DFT results

r²SCAN predicts that the recoil ejection of H from the surface of Si(100)-(2×1), with one H on each dimer atom, then modified (added HCl: 2.5 per nm²) (kick along the outward normal to the H atom, which has 1 H-Si bond to the surface and lies 0.32 Å below the highest atom, 1.18 nm² cell at 0 K) (remark: on a coarse k-mesh that may miss the band edges) has a calculated bandgap (Eg) of the slab model before recoil momentum is imparted of 1.88 eV.